Simulation summary

| Crystal | Space group | Functional | Result |
|---|---|---|---|
| SSr₃Te₂ | I4/mmm | r²SCAN+rVV10 | energy offset between the first and second valence bands 0.00 eV |
| AlHf₂Ru₃ | P4/mmm | DFT-r2SCAN | electronic DOS at the Fermi energy 0.33 per eV per atom |
| O₁₂Pu₃Rb₂V | C2/m | r²SCAN+U | magnitude of the V quadrupole coupling constant 18.6 MHz; highest V NQR frequency 3.98 MHz |
| AgMg₆Zn₅ | Cmmm | DFT-r2SCAN | V/N 17.5 Å3/atom |
| AlAsGaP | R3m | DFT-r2SCAN | electric field gradient V_zz at Ga 0.56 ×10²¹ V/m²; asymmetry parameter η of the Ga EFG tensor 0.00; magnitude of the Ga quadrupole coupling constant 2.34 MHz; highest Ga NQR frequency 1.17 MHz; electric field gradient V_zz at Al -0.26 ×10²¹ V/m²; asymmetry parameter η of the Al EFG tensor 0.00 |
| La8Pt5Au | I-4 | DFT-r2SCAN | orbital-resolved DOS at E_F for La 5d (eV⁻¹ per La atom) 1.21; orbital-resolved DOS at E_F for La 4f (eV⁻¹ per La atom) 0.16; orbital-resolved DOS at E_F for Pt 5d (eV⁻¹ per Pt atom) 0.14; orbital-resolved DOS at E_F for Au 5d (eV⁻¹ per Au atom) 0.066 |
| Au₂BaMg₂Sn₂ | R3̄m | DFT-r2SCAN | ρλ figure of merit along the worst transport axis 38.9 ×10⁻¹⁶ Ω m² |
| O₂Ta₃ | Aem2 | DFT-r2SCAN | V/N 14.2 Å3/atom |
| Co₂MnO₂₄P₆V₃ | P1 | r²SCAN+U shifted to the HSE06 gap | theoretical offset of the absorption onset above the band gap 0.01 eV; optical absorption edge at 10 μm⁻¹ (direct transitions only) 1.66 eV; optical absorption coefficient for vertical transitions at a wavelength of 589 nm 5.2 per μm; theoretical maximum power conversion efficiency of a 0.5 μm thick solar cell from direct absorption 24.3 % |
| CoLi₂O₆Rh₂ | C2/m | r²SCAN+U | average net Bader charge per Li atom 0.91 e; average net Bader charge per Co atom 1.48 e; average net Bader charge per Rh atom 1.44 e; average net Bader charge per O atom -1.03 e |
| CaAu2In5 | Immm | DFT-r2SCAN | average net Bader charge per Ca atom 1.47 e; average net Bader charge per Au atom -1.23 e; average net Bader charge per In atom 0.20 e |
| NbNiTi | Fmmm | DFT-r2SCAN | electric field gradient V_zz at Ti 2.11 ×10²¹ V/m²; asymmetry parameter η of the Ti EFG tensor 0.04; magnitude of the Ti quadrupole coupling constant 12.6 MHz; highest Ti NQR frequency 2.70 MHz; electric field gradient V_zz at Nb 11.9 ×10²¹ V/m²; asymmetry parameter η of the Nb EFG tensor 0.82 |
| MgMnO₄Zn | Imma | r²SCAN+U shifted to the HSE06 gap | long-wavelength index of refraction 2.14; electronic contribution to the dielectric constant 4.58; index of refraction n for 589 nm light 2.23; long-wavelength birefringence 0.115; birefringence Δn at 589 nm 0.125; Abbe value 17 |
| At₂Br₃Cs₆ | C2/m | r²SCAN+rVV10 | average QTAIM atomic volume of Cs 47.1 Å3; average QTAIM atomic volume of At 70.8 Å3; average QTAIM atomic volume of Br 50.5 Å3 |
| B₂Co₅Hf | Immm | DFT-r2SCAN | ħω_p 3.38 eV; √⟨v_F²⟩ 2.83 ×10⁵ m/s; figure of merit ρ_0λ 14.2 ×10⁻¹⁶ Ω m²; ħω_p,min 2.93 eV; largest intraband plasma frequency 3.60 eV; product of resistivity and electron mean free path along the most favourable axis 12.2 ×10⁻¹⁶ Ω m² |
| S₃Sc₂ | P1̄ | r²SCAN shifted to the HSE06 gap | theoretical offset of the absorption onset above the band gap 0.66 eV; optical absorption edge at 10 μm⁻¹ (direct transitions only) 3.11 eV; optical absorption coefficient for vertical transitions at a wavelength of 589 nm 0.00 per μm; theoretical maximum power conversion efficiency of a 0.5 μm thick solar cell from direct absorption 4.4 % |